Calculated properties

Compound; Case; Functional; Remark; Result
hydroxylated wurtzite ZnO(0001), with 5.6 bridging OH per nm²; "surface Zn atom (bonded to 3 O, and to O of the adsorbate; 1.4 Å below the adsorbate-free surface's top heavy atom) beside the adsorbed product of the step OH* + MeOH → OMe* + H2O, coverage 0.92 per nm²"; HSE06 ΔSCF on r2SCAN+rVV10 geometries; "the slab has an unscreened polarization field; the slab's own field lowers the top's lines by roughly 0.2 eV against the substrate's; its calibration, in a metal, may not carry over; the product may have lower forms"; core-level Zn 2p3/2 binding energy (from the vacuum level of the adsorbate-free surface, calibrated to one measured line) 1024.40 eV
TiN(111) with NH adsorbed at 100% of the lattice positions that the next N atoms would occupy; "Zn atom (in C2H5Zn; bonded to C, and to 3 N of the surface) of the adsorbed product of the step N-H* + ZnEt2 → N-ZnEt* + C2H6, adsorbed at a surface density of 1.08 × 10¹⁴ per cm²"; PBEsol ΔSCF on r2SCAN+rVV10 geometries; "its lab check passed, but had no case like this; an idealized termination; its calibration, in a metal, may not carry over; the product may have lower forms; the hole is probably overscreened in this small cell"; core-level Zn 2p3/2 binding energy (from the Fermi level, calibrated to one measured line) 1021.69 eV